formula & method & remark & result \\
\hline
CH2CO* dissociation to CH2C* + O* at the (10-11) surface of ruthenium & r2SCAN+rVV10//rev-vdW-DF2 & the same calculation in rev-vdW-DF2 missed its lab check & forward activation barrier from the adsorbed reactant 0.84 eV; Ea,app (from the gas-phase reactant) -2.03 eV \\
reaction Mo(N(CH3)2)3* → Mo(N(CH3)2)2* + N(CH3)2* on Mo(110) & r2SCAN+rVV10//rev-vdW-DF2 & the same calculation in rev-vdW-DF2 missed its lab check & forward activation barrier from the adsorbed reactant 0.54 eV \\